Calculated properties

Compound & Space group & Case & Functional & Remark & Result \\
\hline
CrLiSe₂ & P-3m1, trigonal & - & DFT-LDA & - & maximum local spin moment 2.783 Bohr magnetons \\
NiRh₂Cs₂S₄ & Fmmm, orthorhombic & - & SCAN+rVV10 & - & maximum local spin moment 0.711 Bohr magnetons \\
TiTa4Fe5 & P4/mmm & +2.4% biaxial strain in the (001) plane, other dimensions held & DFT (PBEsol) & - & maximum local spin moment 1.197 Bohr magnetons; ⟨σ∥⟩ (tension positive) 11.03 GPa \\
CuSrF₄ & I4₁/a, tetragonal & - & SOGGA & - & maximum local spin moment 0.702 Bohr magnetons \\
Fe2AsI & R3m & - & HSE06 hybrid DFT & - & maximum local spin moment 3.135 Bohr magnetons \\
OsLaRa₂O₆ & Fm-3m, cubic & +1% biaxial strain in the (001) plane & HSE06 hybrid DFT & - & maximum local spin moment 2.229 Bohr magnetons \\
MnCs₂F₂Br₄ & I4/mmm, tetragonal & - & WC & - & maximum local spin moment 2.817 Bohr magnetons; magnetocrystalline anisotropy energy E_MCA (positive favors an easy axis) 0.083 meV/atom; magneto-crystalline anisotropy energy (MAE) per volume (positive values favour an easy axis) 0.436 MJ/m³; μ_orb of the most magnetic element 0.065 Bohr magnetons \\
Ba2SrFeSe6 & I4/m & - & r2SCAN+SOC & - & maximum local spin moment 3.353 Bohr magnetons; maximum on-site orbital magnetic moment (absolute value) 0.053 Bohr magnetons \\
V₈O₁₅ & P-1, triclinic & +2.25% uniaxial strain along [010] & HSE06 hybrid DFT & - & maximum local spin moment 1.420 Bohr magnetons \\
Al₂Pd₅U & I4/mmm, tetragonal & +1.5% biaxial strain in the (110) plane & DFT (PBEsol) & doubtful: the result may have an error that comes from the set-up or the analysis & maximum local spin moment 1.920 Bohr magnetons \\
ReLi₂I₆ & P-31m, trigonal & - & DFT-LDA & not the ground state & maximum local spin moment 1.883 Bohr magnetons \\
AlCuFe & P4/nmm, tetragonal & spins up-up-down-down & SCAN+rVV10 & - & maximum local spin moment 2.216 Bohr magnetons \\
rhombohedral UGd₆O₁₂ & - & - & r2SCANh & - & maximum local spin moment 6.775 Bohr magnetons \\
NiGe₂F₆ & C2/m, monoclinic & - & HSE06 hybrid DFT & - & maximum local spin moment 1.802 Bohr magnetons \\
MnPbIn₂Cl₆ & R-3, rhombohedral & - & r2SCANh & - & maximum local spin moment 4.546 Bohr magnetons \\
H₈Ni₃P₂O₁₂ & P2₁/c, monoclinic & - & AK13 & - & maximum local spin moment 1.731 Bohr magnetons \\
Na2AlNiO4 & P2/m & - & MGGAC & not the ground state & maximum local spin moment 0.943 Bohr magnetons \\
Sc3CoPt2 & P4/mmm & at 12 GPa & DFT (PBEsol) & doubtful & maximum local spin moment 0.358 Bohr magnetons \\
MnTcF6 & Fm-3m & spins alternating (001) planes & TASK & - & maximum local spin moment 4.670 Bohr magnetons \\
BaPbMnO4 & I4mm & - & DFT (PBEsol) & doubtful: it relaxed to a cell whose proportions differ from the given one's by over 8% & maximum local spin moment 2.529 Bohr magnetons \\
GaCoSrO₆ & P-31c, trigonal & - & r2SCAN meta-GGA & - & maximum local spin moment 1.392 Bohr magnetons \\
ReRb₂Cl₆ & Fm-3m, cubic & - & r2SCAN meta-GGA & - & maximum local spin moment 2.488 Bohr magnetons; median of the energy distribution of optical transitions 9.362 eV \\
Ir₈ReMn & P4/m, tetragonal & spins up-up-down & HSE06 hybrid DFT & - & maximum local spin moment 3.909 Bohr magnetons \\
PtMnO₃ & R-3, rhombohedral & - & r2SCAN meta-GGA & - & maximum local spin moment 4.401 Bohr magnetons \\